Simulation summary

PET-OMat-S (machine-learned potential) run on Al4BAs3Sb2 in R3m finished: volume = 24.3 Å³ per atom